Calculated properties

CdTlAsCl6 in P312, #149 by MACE-MPA-0 (machine-learned potential) (remark: without LO-TO splitting) -> highest zone-center phonon frequency 240 cm-1
ordered Mg0.6Zn0.4O in R-3m, #166 by DFT (LDA) -> formation energy -2.60 eV/atom